* YPt2Si2 [I4/mmm]: DFT (r2SCAN) (remark: not checked against measurements; the lattice has imaginary phonons at 295 K in one or more functionals) Fermi surface area summed over both spins 27.3 Å⁻², mean Fermi velocity 6.21 ×10⁵ m/s, density of states at the Fermi level 0.531 states/(eV atom)
* orthorhombic CaAu2 [Imma]: DFT-PBEsol (remark: not checked against measurements) Fermi surface area summed over both spins 19.9 Å⁻², mean Fermi velocity 8.72 ×10⁵ m/s, density of states at the Fermi level 0.320 states/(eV atom)